With DFT (PBEsol), we obtain for a (100)-oriented surface of As₂BaLi₂ [I4/mmm] (thickness t = 13.5 Å) a conduction band minimum below the vacuum level of 2.83 eV. With rVV10, we obtain for Ca2HFBrCl [I212121] a theoretical Eg of 4.23 eV. Calculations on a Fe-on-Si substitution (FeSi) in In₂O₆SiZn [R3̄] (1 of 4 replaced) with PBEsol+SOC yield a theoretical largest energy gap near the Fermi level of 0.991 eV and a theoretical energy gap between occupied and unoccupied states of 0.000 eV. Calculations on a (101̄0)-oriented surface of NiP₂Zr₂ [P6₃/mmc] (thickness t = 9.7 Å) with r2SCAN meta-GGA yield an electron work function of 3.72 eV. Calculations on a (100)-oriented surface of Al₃IrLa [I4mm] (thickness t = 4.3 Å) with BLYP yield an electron work function of 2.70 eV. Calculations on the (001) surface of V3CrMn [Cmcm] (6.1 Å film) with r2SCAN-L yield an electron work function of 4.74 eV. Calculations on a (010)-oriented surface of BaMgSi [Pnma] (thickness t = 7.1 Å) with HSE06 hybrid DFT yield an ionization potential of 3.11 eV. With PET-OMAD-S (machine-learned potential), we obtain for InAl5P3As3 [P3m1] an isotropic shear modulus μ (Hill approximation) of 27.66 GPa, an isotropic Young's modulus in the Voigt–Reuss–Hill (VRH) scheme of 75.33 GPa, a c11 of 132.4 GPa, a c12 of 72.55 GPa, a c13 of 63.24 GPa and a c33 of 153.4 GPa.